Computed values

Crystal; Symmetry; Method; Result
calcium scandium oxide CaSc2O4; Cmce; r²SCAN, without spin-orbit coupling, over all directions; effective mass of electrons 0.67 m_e
CdClS2Sb; Pnma; AMSET (on HSE06's bands); "electron mobility in the photodiode 27.9 cm²/(V s); μ_p in the photodiode 2.7 cm²/(V s)"
Zr-Rh-Bi compound Zr6RhBi2; P-62m; DFT (r2SCAN); bulk elastic modulus 115 GPa
CaCu2O4; I41/a; perturbation theory (r²SCAN+U); high-frequency dielectric constant ε_∞ used in the AMSET calculation 7.9
Sr-Zn compound Sr2Zn3; Cmcm; DFT (r2SCAN); volume per atom 27.6 Å^3/atom
thallium lead zirconium selenide Tl2PbZrSe4; C2/c; PBEsol, with HSE06's band energies; "percentage of hole resistivity due to acoustic phonon scattering (rounded to the nearest 5%) 0.00 %; hole transport relaxation time τ_h 25 fs; mobility of holes along the most favourable axis, computed using full matrix elements 190 cm²/(V s); absolute value of the Seebeck coefficient S at p = 10¹⁸ cm⁻³ (p-type, same model) 340 μV K⁻¹; m*_DOS,h (HSE06 bands) 0.32 m_e; p-type weighted mobility μ_p(m_d*/m_0)^(3/2) 26 cm²/(V s)"
tantalum cobalt arsenide Ta4CoAs; P4/mcc; DFT (r2SCAN); room-temperature resistivity 90.3 μΩ-cm
yttrium hafnium nitride YHf4N5; I4/m; DFT (r2SCAN); total magnetic moment per atom 0.00 Bohr magnetons per atom